We ran r²SCAN+rVV10 on InSn2Br5 (space group I4/mcm) and found that its G-modulus is 10.5 GPa, its Young's modulus (Y) is 26.6 GPa, its lateral contraction ratio ν is 0.26, its ρ is 5.12 g cm⁻³, its bulk modulus −V(∂P/∂V) is 18.4 GPa and its universal elastic anisotropy index is 0.26.
We ran DFT (r2SCAN) on Ga₃Cu₄MgCa₂ (space group P4̄m2, tetragonal) and found that its G-modulus is 23.0 GPa, its Young's modulus (Y) is 62.2 GPa, its lateral contraction ratio ν is 0.35, its ρ is 5.22 g cm⁻³, its bulk modulus −V(∂P/∂V) is 71.1 GPa and its universal elastic anisotropy index is 0.22.